First-principles data

LuI2 in Fm-3m was studied in PBE, where its V/N equals 34.5 Å^3/atom.